Computed values

niobium iron nitride (Nb$_4$Fe$_2$N) [Fd$\bar{3}$m] by r²SCAN => states at the Fermi level 0.63 per eV per atom